DFT-PBEsol run on intermetallic Nb3Ru [Immm], (100) slab, thickness t = 9.6 Å finished: surface energy γ = 2.99 J/m2
PET-OMat-S (machine-learned potential) run on In3Se4 (indium selenide) [R-3m], Ti_In (3-fold site), 1 out of 12 (remark: doubtful: it includes the strain energy of another functional's geometry) finished: substitutional energy = -1.19 eV
PBEsol+U run on PuO2 [Fm-3m], neutral Li interstitial, 24-atom cell (remark: doubtful) finished: electronic density of states near the Fermi level (within about 0.4 eV) = 0.322 states/eV per atom, degree of spin polarisation around E_F = 100 %
r²SCAN+D3(BJ) run on HfTaTi2Se8 (hafnium tantalum titanium selenide) [C2/m], freestanding sheet, 1 ML finished: ΔE_f = -1.17 eV per atom
DFT-r2SCAN run on intermetallic PtPd3Bi8 [R-3] finished: a = 9.550 Å, lattice parameter c = 11.81 Å
DFT-PBEsol run on Ge13C [I-4m2], neutral Vac_Ge (site 5 of 7), 28-atom host supercell, C-rich regime finished: energy of formation = 2.36 eV
DFT-r2SCAN run on CrMnCoSi (chromium manganese cobalt silicide) [F-43m] (remark: doubtful; without LO-TO splitting) finished: highest-frequency Γ mode without LO–TO splitting = 333 cm^-1
DFT-HSE06 run on GeSi13C2 [Cm], P substituting for Si (site 1 of 10), 1 in 26 finished: electronic density of states near the Fermi level (within about 0.4 eV) = 0.099 states/eV per atom
DFT-PBEsol run on intermetallic SrPtAu11 [P-1] finished: electronic density of states near the Fermi level (within about 0.4 eV) = 0.292 states/eV per atom
DFT-HSE06 run on AlGa2PAs2 [Imm2], (010) slab, thickness t = 17.8 Å finished: ionisation energy = 5.61 eV
DFT-r2SCAN run on IrCo2Al3 [P4/mmm], neutral Al-on-Co antisite, 24-atom cell finished: electronic density of states near the Fermi level (within about 0.4 eV) = 0.265 states/eV per atom, degree of spin polarisation around E_F = 23.94 %, M_tot per cell = 3.986 μ_B, highest spin moment of any atom = 0.895 μ_B
r²SCAN+D3(BJ)-ATM run on BaZrF6 [Cmme], (110) surface, 15.8 Å film finished: EA = 1.92 eV
PBEsol+DMFT run on Hf6NiGa2 [P-62m], Zr substituting for Hf (14-fold site), 16.7% Zr finished: largest persistent d-electron local moment in the paramagnet = 0.036 μ_B, maximum instantaneous local moment of a d shell = 1.066 μ_B
DFT-r2SCAN run on Tl2BeGeTe4 [I-42m] finished: average volume per atom = 30.5 Å³ per atom
GAM run on LiZnSc4Ni2 [P4/mmm] finished: electronic density of states near the Fermi level (within about 0.4 eV) = 0.896 states/eV per atom, ΔH_mix relative to LiSc2Ni (P4/mmm) and ZnSc2Ni (P4/mmm) = 0.074 meV/atom
DFT-r2SCAN run on intermetallic MnAu9Ag2 [P4/mmm], neutral Au_Ag, 24-atom simulation cell (remark: not the ground state) finished: electronic density of states near the Fermi level (within about 0.4 eV) = 0.309 states/eV per atom, degree of spin polarisation around E_F = -11.25 %, M_tot per cell = 9.28 μ_B, highest spin moment of any atom = 4.471 μ_B